crystal  space group  case  functional  result
Cl3H4NSn  R3  under 3 GPa  HSE06+D3  calculated smallest direct gap 1.692 eV
CuRhTe4  P2/m  uniaxially strained by -0.8% along [100]  r2SCAN+D3(BJ)  volume 25 Å³/atom